At the DFT (LDA) level, MgCdNF in P3m1, #156 (under 1.5 GPa) (remark: doubtful) shows a lowest optical phonon at the zone centre (negative if imaginary) of 70.98 cm⁻¹. According to DFT-r2SCAN, TeSe$_3$ in P4/mmm, #123 ([001] axis strained uniaxially by +1.6%) has a lowest optical phonon at the zone centre (negative if imaginary) of 62.22 cm⁻¹. At the DFT-PBEsol level, ordered Ge$_{0.5}$Si$_{0.5}$O$_2$ in I$\bar{4}$, #82 shows a lowest optical phonon at the zone centre (negative if imaginary) of 146.1 cm⁻¹, a mean electronic relative permittivity of 2.492, a long-wavelength refractive index (mean over directions) of 1.579 and a birefringence (extraordinary less ordinary index) of 0.012. According to DFT-PBEsol, a nanosheet of MoS$_2$ (constrained to the MoSe$_2$ lattice) has a lowest optical phonon at the zone centre (negative if imaginary) of 273.1 cm⁻¹. At the PET-OMat-S (machine-learned potential) level, MgScAgTl in F$\bar{4}$3m, #216 shows a lowest optical phonon at the zone centre (negative if imaginary) of 73.98 cm⁻¹. According to DFT-r2SCAN, B2 MgAg (+1.5% biaxial strain parallel to (111)) has a lowest optical phonon at the zone centre (negative if imaginary) of 192.4 cm⁻¹. At the WC level, hcp Co shows a lowest optical phonon at the zone centre (negative if imaginary) of 163.4 cm⁻¹. At the Stillinger-Weber (force field) level, Cd$_3$Hg$_2$S$_3$Se$_2$ in R3m, #160 (-0.5% biaxial strain parallel to (0001)) shows a lowest optical phonon at the zone centre (negative if imaginary) of 35.32 cm⁻¹. At the MACE-MPA-0 (machine-learned potential) level, Ni$_2$PCl in P$\bar{4}$m2, #115 (+3% biaxial strain parallel to (001)) shows a lowest optical phonon at the zone centre (negative if imaginary) of 89.22 cm⁻¹. According to DFT-PBEsol, In$_2$AlP$_2$As in Cm, #8 has a lowest optical phonon at the zone centre (negative if imaginary) of 59.22 cm⁻¹. At the MACE-MPA-0 (machine-learned potential) level, AgInBi$_2$ in P$\bar{6}$m2, #187 shows a lowest optical phonon at the zone centre (negative if imaginary) of 33.26 cm⁻¹. According to DFT (LDA), CdZnSeTe in Pmm2 (-1% biaxial strain in the (001) plane) has a lowest optical phonon at the zone centre (negative if imaginary) of 45.56 cm⁻¹. According to PET-OMat-S (machine-learned potential), ScFeAl$_2$O$_6$ in P$\bar{3}$m1, #164 (remark: not the ground state) has a lowest optical phonon at the zone centre (negative if imaginary) of 120.3 cm⁻¹. According to DFT-PBE, InAl$_2$P$_2$As in P3m1, #156 (shear strain of +3.38% between the [1$\bar{1}$00] and [11$\bar{2}$0] directions) has a lowest optical phonon at the zone centre (negative if imaginary) of 54.90 cm⁻¹. At the DFT (LDA) level, ordered Mg$_{0.5}$Zn$_{0.5}$Se in Pmc2$_1$, #26 shows a lowest optical phonon at the zone centre (negative if imaginary) of 47.08 cm⁻¹. At the PET-OMat-S (machine-learned potential) level, Si$_3$GeSn$_2$ in P3m1, #156 shows a lowest optical phonon at the zone centre (negative if imaginary) of 39.50 cm⁻¹.